First-principles data

crystal; symmetry; method; result
monoclinic intermetallic LaRuAl₁₁; C2/m, monoclinic; DFT-r2SCAN; "R(450 nm) 66 %; R(550 nm) 69 %; R(633 nm) 71 %; R(650 nm) 71 %"
CeAg3F7; Cm; r2SCAN shifted to the HSE06 gap; "computed energy difference ΔE (absorption onset minus band gap) 0.01 eV; direct absorption edge (α = 10 μm⁻¹) 2.60 eV; absorption coefficient at 589 nm from direct transitions 0.00 per μm; maximum theoretical PV efficiency for a 0.5-micrometer-thick absorber (direct absorption only) 13.5 %"